When the reaction Ni(CH2CHCH2)(Cp)* → Ni(CH2CHCH2)* + (Cp)* on Ni/Si-terminated NiSi(111) precovered with 2.6 N(CH3)2 per nm² (cell cross-section 1.16 nm^2) is calculated with harmonic transition-state theory on optB88-vdW//rev-vdW-DF2 (remark: the same calculation in rev-vdW-DF2 missed its lab check on clean surfaces' barriers; the barrier may be too high, as the path starts above the reactants' lowest state; the layer rearranges into a higher form than its reference, and a lower one may exist; any barrier to entering the layer is left out; may be too fast, as any rise to the separated fragments isn't counted), the log10 of the reaction probability per collision from the gas (300 °C, if the layer doesn't block it) is -0.3.
When the oxidation of the Ge–Se bond in the GeSe cluster model GeH2(OH)-SeGeH3 by H2O2 in aqueous solution (reactants plus 3 explicit H2O, etchant conc. 1 M, multistep oxidative route) is calculated with LC-ωPBE-D3(BJ)/SMD//B3LYP-D4 (remark: this method missed its lab check; B3LYP-D4 and ωB97M-V disagree, so the saddle may be misplaced), the Gibbs energy barrier at 25 °C (largest rise from the reactants or any minimum reached first) is 168.0 kJ/mol and the log10 of the Eyring rate per bond in s⁻¹ (25 °C, 1 mol/L of etchant) is -16.6.
When the reaction Sn(THF)* + 4 F* → Sn vacancy + SnF4(THF)(g) at a top Sn atom (originally bonded to 6 F) on SnF4 surface with (001) orientation (1.65 nm^2 surface supercell) is calculated with rev-vdW-DF2//r2SCAN+rVV10 (remark: not checked against measurements), the desorption energy of the etch product is 3.78 eV.
We ran PBEsol on HSE06 geometries on tin-site gallium complexed with tin-site antimony in tetragonal rutile SnO2 (charge +1, spin 1/2, about Cs symmetry, nucleus: Sn with 6 O at 2.03 to 2.21 Å, 2.21 Å from the atom with the most spin) and found that its net spin on the atom (in its Voronoi cell) is -0.005 electrons.
We ran r2SCAN ΔSCF on r2SCAN+rVV10 geometries on an O atom (in CH4GaO; bonded to H and Ga, and to Zn of the surface) of the adsorbed product of the step O-GaMe2* + H2O → O-GaMe(OH)* + CH4 (earlier: GaMe3 binds at O-H and loses Me as CH4) on hydroxylated wurtzite ZnO(0001), with 5.6 bridging OH per nm² (coverage 0.92 per nm²) (remark: its lab check passed, but had no case like this; the slab has an unscreened polarization field; the product may have lower forms) and found that its final-state (screening) part of the O 1s shift (relative to the substrate's own line) is 1.23 eV.
We ran RPBE//rev-vdW-DF2 on the reaction Cu(hfac)(cod)(g) + 3 Al(C2H5)3(g) → CuAl2(s) + Al(C2H5)2(hfac)(g) + cod(g) + 7 C2H4(g) + 7/2 H2(g) (cod: 1,5-cyclooctadiene, hfac: hexafluoroacetylacetonate) (remark: this method missed its lab check, putting depositions too far uphill) and found that its electronic reaction energy is 3.02 eV, its reaction free energy with each gas at 1 bar (200 °C) is -3.13 eV, its reaction free energy with each gas at 1 bar (300 °C) is -4.21 eV and its reaction free energy with each gas at 1 bar (400 °C) is -5.28 eV.
We ran HSE06-D3(BJ)//r2SCAN+rVV10 with a ωB97M-V cluster correction on the reaction Ge-O-H* + SiH3(NiPr2) → Ge-O-SiH3* + HNiPr2 (next cycle's ligand exchange; following O-H* + GeCl4 → O-GeCl3* + HCl and then O-GeCl3* + H2O → O-GeCl2(OH)* + HCl and then O-GeCl2(OH)* + H2O → O-GeCl(OH)2* + HCl and then O-GeCl(OH)2* + H2O → O-Ge(OH)3* + HCl; the grafted Ge is bonded to one O of the surface) on SiO2(101) (α-cristobalite, 4.9 single silanols/nm²) (slab area 1.63 nm² per cell) (remark: not checked against measurements) and found that its adsorption energy before reaction (negative if bound) is -0.94 eV, its reaction energy (from the separated reactants to the separated products) is -0.53 eV, its reaction energy (from the separated reactants to the adsorbed products, before desorption) is -1.21 eV and its desorption energy of the gaseous product is 0.68 eV.
When NH3-promoted hydrolytic cleavage of the Si–O bond of Si(NH2)2(OH)-OSiH3 (a cluster representing silicon oxynitride) in water (1 M etchant plus 3 more explicit water molecules, associative channel, second alternative to the lowest channel identified) is calculated with PBE0-D3(BJ)/SMD//B3LYP-D4 (remark: this method missed its lab check), the Gibbs energy barrier at 25 °C (largest rise from the reactants or any minimum reached first) is 78.6 kJ/mol.
We ran r2SCAN+rVV10 on the reaction WF6 → WF5* + F* (dissociative adsorption) on GaN(10-10) clean surface (periodic surface cell, 0.99 nm²) and found that its length of the new W-N bond in the product is 1.91 Å and its length of the new F-Ga bond in the product is 1.76 Å.
When the reaction AlH(CH3)2* → Al(CH3)2* + H* on Al-terminated Al3Ta(110) precovered with 8.6 CH3O per nm² (1.4 nm² cell) is calculated with harmonic transition-state theory on r2SCAN+rVV10//rev-vdW-DF2 (remark: the same calculation in rev-vdW-DF2 missed its lab check on clean surfaces' barriers; the surface itself rearranges; the layer rearranges into a higher form than its reference, and a lower one may exist; an adsorbed state may be short-lived; the layer has a lower arrangement that the search missed; the barrier may be too low, as DFT didn't follow the whole path), the log10 of the forward rate constant in s⁻¹ (200 °C) is 7.0, the log10 of the forward rate constant in s⁻¹ (300 °C) is 7.9 and the log10 of the forward rate constant in s⁻¹ (400 °C) is 8.6.
We ran HSE06 on aluminum-site chromium in zinc-blende AlP (space group #216) (defect charge +1, spin magnetic moment 2 μB) and found that its on-site force constant of Cr (in any direction) is 12.2 eV/Å².
We ran r2SCAN on magnesium-site platinum in ordered Mg0.25Zn0.75Se (space group #215) (alloy with an ordered atomic arrangement) (remark: the spin is unsure) and found that its unpaired electrons (charge 0) is 2, its unpaired electrons (charge -1) is 1, its unpaired electrons (charge -2) is 0.0, its local moment on the Pt atom (charge 0, in its PAW sphere) is 0.96 μB and its local moment on the Pt atom (charge -1, in its PAW sphere) is 0.56 μB.
When platinum at the Σ19 (116)[1-10] symmetric tilt boundary of body-centered cubic Mo (1 solute atom per 0.61 nm²) is calculated with RPBE (remark: the same calculation in r2SCAN missed its lab check), the segregation energy from a substitutional site in bulk Mo (negative if bound) (most stable site) is -1.54 eV.
We ran r2SCAN on an O atom (bonded to 2 Ga; to 2 Ga and 1 Zn without the defect; 2.06 Å from the defect) at interstitial H (charge -1; as a hydroxyl; nearest metals Zn at 2.3 Å, Zn at 2.4 Å, In at 3.0 Å, Ga at 3.0 Å and In at 3.0 Å) in a-InGaZnO4 model prepared by cooling at 270 K/ps (remark: such values missed their lab check; a learned potential made the glass; metals trap two of the electrons, and in HSE06 such forms are almost never as stable as charge +1) and found that its quadrupole coupling C_Q of ¹⁷O is -5.47 MHz and its field-gradient asymmetry η is 0.64.
When a Hf atom (in C7H12HfNO; bonded to O, N and 5 C, and to 3 O of the surface) of the adsorbed product of the step O-Hf(C5H5)(NMe2)2* + H2O → O-Hf(C5H5)(NMe2)(OH)* + HNMe2 (earlier: HfCp(NMe2)3 binds at O-H and loses NMe2 as HNMe2) on hydroxylated monoclinic HfO2(001), with 7.6 bridging OH per nm² (coverage 0.95 per nm²) is calculated with PBEsol ΔSCF on r2SCAN+rVV10 geometries (remark: not checked against measurements; the product may have lower forms; less sure for a transition metal in a compound), the core-level Hf 4f7/2 binding-energy shift (relative to Hf bonded to 3 N and 5 C in gaseous HfCp(NMe2)3) is 1.02 eV.
We ran TASK on r2SCAN geometries on GaSb:Zn (F-43m, [Zn] = 1.1×10²¹ cm⁻³, 6.25% of the Ga sublattice) (regular array of uncharged dopant atoms, r2SCAN+rVV10-optimized cell of the undoped host, spin-orbit effects omitted) (remark: not checked against measurements) and found that its band velocity relative to the undoped band's (corrected for the array's band folding, at the Fermi surface) is 1, its spectral weight kept by the unfolded band (at the Fermi surface) is 93 %, its share of the band on Zn (at the Fermi surface) is 2.7 % and its share of the band on the replaced atom before doping (at the Fermi surface) is 1.5 %.
We ran harmonic transition-state theory on optB88-vdW//rev-vdW-DF2 on the reaction Ru(PhEt)(chd)* → Ru(PhEt)* + chd* on Ru(10-11) (PhEt: ethylbenzene, chd: 1,3-cyclohexadiene) (remark: the same calculation in rev-vdW-DF2 missed its lab check on barriers; an adsorbed state has a lower form, perhaps behind a barrier; only an estimate, as no saddle converged) and found that its log10 of the forward rate constant in s⁻¹ (200 °C) is -11.6, its log10 of the forward rate constant in s⁻¹ (300 °C) is -7.1 and its log10 of the forward rate constant in s⁻¹ (400 °C) is -3.9.
We ran optB88-vdW//rev-vdW-DF2 on CH3C(O)2CC(O)O* dissociation into CH3C(O)O* and CC(O)O* on Rh(100) (remark: the same calculation in rev-vdW-DF2 missed its lab check) and found that its activation barrier from the adsorbed reactant is 0.72 eV.
We ran r2SCAN+rVV10 on rescaled r2SCAN geometries on B trapped at a vacancy in V (space group #229) (boron uptake from B2H6 with H2 evolution, at a site bordered by 14 V, counting the cost of creating the vacancy) (remark: not checked against measurements; run without spin, though r2SCAN would give the crystal moments) and found that its solution energy (without zero-point energy) is 0.33 eV and its solution energy (with zero-point energy from r2SCAN) is -0.06 eV.
We ran rev-vdW-DF2 on the reaction SiH(CH3)3* → SiH(CH3)2* + CH3* on Ir(111) precovered with 1.9 hfac per nm² (1.61 nm² cell, hfac: hexafluoroacetylacetonate) (remark: the barrier may be too high, as the path starts above the reactants' lowest state; further bonds break past the saddle) and found that its Si-C distance in the transition state (breaking bond) is 3.88 Å, its magnitude of the transition state's imaginary frequency (rigid slab) is 78 cm-1, its net Bader charge on the adsorbate in the transition state is 0.59 e and its zero-point correction to the forward barrier is -0.05 eV.
When a Ga atom (bonded to 4 O; 2.70 Å from the defect) at interstitial H (charge -1; as H on metal; nearest metals Ga at 1.6 Å, Ga at 2.7 Å, Zn at 2.7 Å, Zn at 3.0 Å and Zn at 3.3 Å) in amorphous mixed oxide of indium, gallium and zinc in the atomic proportions 1:2:1 is calculated with r2SCAN (remark: such values missed their lab check; a learned potential made the glass; usually not the lowest form at this charge), the quadrupole coupling C_Q of ⁷¹Ga is 17.0 MHz and the field-gradient asymmetry η is 0.83.
When the band of the Mo-F stretch of F bonded to Mo (one mode per cell) at the reacting site after the step MoF6 → MoF5* + F* on bare Co(0001) surface (supercell cross-section 0.8 nm²) is calculated with r2SCAN+rVV10 (remark: not checked against measurements; the product may have lower forms), the infrared intensity (per cell, field normal to the surface) is 84 km/mol.
When an O vacancy near the SiO2/Si0.75Ge0.25(001) interface, with Si0.75Ge0.25 strained to Si (5.7 Å into the amorphous SiO2 from interface 1, total charge 0, reaction: Si-Si + HF → Si-F + H-Si) is calculated with RPBE (remark: one path at one site in one model; not checked against measurements), the reverse barrier is 3.09 eV.
When an O atom (bonded to 3 Ga; 2.92 Å from the defect) at an O vacancy with one H 2.1 Å away (charge -1; as H on metal; the missing O was bonded to 3 Ga; the metals nearest to the vacant site are Ga at 1.4 Å, Ga at 1.6 Å, Ga at 2.2 Å, Ga at 3.2 Å and Ga at 3.6 Å) in Ga2O3 (amorphous) is calculated with HSE06 on r2SCAN geometries (remark: such values missed their lab check; a learned potential made the glass; metals trap two of the electrons), the quadrupole coupling C_Q of ¹⁷O is 6.40 MHz.
When Mg at the Σ7 (111) twist grain boundary in fcc Cu (substituting for Cu, 2.58 solute atoms per nm²) is calculated with LAK + Landauer transport (remark: the same calculation in r2SCAN missed its lab check on pure metals' clean boundaries; the solute changed the boundary's structure; may not be converged), the specific resistance added to the clean boundary's is 0.009 fΩ m², the specific resistance is 0.113 fΩ m², the mean electron reflection probability is 11.2 % and the Landauer conductance per area is 0.9904 ×10¹⁵ S/m².
When oxygen-site fluorine complexed with yttrium-site silicon in cubic Y2O3 (Y site (6 × O, 2.25–2.33 Å), q = 0) is calculated with r2SCAN, the Bader charge of Y (one atom 3.4 Å from the defect's centre) is 2.21 e, the Bader charge of Y (mean over 2 atoms 3.7 Å from the defect's centre) is 2.21 e, the Bader charge of O (mean over 2 atoms 3.8 Å from the defect's centre) is -1.46 e, the Bader charge of Y (one atom 3.9 Å from the defect's centre) is 2.21 e, the Bader charge of O (one atom 4.1 Å from the defect's centre) is -1.47 e and the Bader charge of Y (one atom 4.2 Å from the defect's centre) is 2.17 e.
We ran harmonic transition-state theory on optB88-vdW//rev-vdW-DF2 on SiH3N(CH3)2* dissociation into SiH2N(CH3)2* and H* on Si-terminated Mo3Si(110) with 17.7 preadsorbed Mo atoms per nm² (cell cross-section 1.35 nm^2) (remark: the same calculation in rev-vdW-DF2 missed its lab check on clean surfaces' barriers; the saddle is mainly another motion than the bond's breaking; may be too fast, as any rise to the separated fragments isn't counted) and found that its log10 of the reaction probability per collision from the gas (300 °C) is 0.0.
When Ca on Al's site next to a vacancy of N in wurtzite AlN (space group P63mc) (net spin 1 μB at charge +1 and 0 μB at charge 0) is calculated with HISS (remark: this method missed its lab check), the transition level above valence band (+1/0) is 2.27 eV and the transition level below conduction band (+1/0) is 4.35 eV.
We ran HSE06 on r2SCAN geometries on an O atom (bonded to 2 Ga and 1 Zn; 3.14 Å from the defect) at an O vacancy (charge 0; the missing O was bonded to 2 Ga and 1 Zn; nearest metals Ga at 1.5 Å, Ga at 1.6 Å, Zn at 2.4 Å, Ga at 3.3 Å and Zn at 3.5 Å) in amorphous mixed oxide of indium, gallium and zinc in the atomic proportions 1:3:6 (remark: such values missed their lab check; a learned potential made the glass) and found that its quadrupole coupling C_Q of ¹⁷O is 4.76 MHz.
When an NbOI2-type monolayer of TaOCl2 (in a form with no polar shift, on the polar form's lattice) is calculated with LDA (remark: not checked against measurements; it has no polar well), the energy relative to the polar form is 0.0 meV per 8-atom cell.
We ran binary-encounter-Bethe (BEB) theory on G0W0 levels//ωB97X-D3(BJ) on gaseous SnEtCl (name: chloro(ethyl)tin) (remark: not checked against measurements) and found that its electron energy at the peak of the ionization cross section is 62 eV.
When an O atom (in O2Ru; bonded to Ru, and to 2 Si of the surface) of reacted RuO4 (split into ORu (on Si) and 3 × O (on Si)) on Si(100)(2×1) with 0.5 ML NH2 and 0.5 ML H paired on each dimer, with NH2 confined to one side of the row (θ = 0.85 nm⁻²) is calculated with PBEsol ΔSCF on r2SCAN+rVV10 geometries (remark: not checked against measurements; other products may be lower), the core-level O 1s binding-energy shift (relative to O bonded to Ru in gaseous RuO4) is -3.67 eV.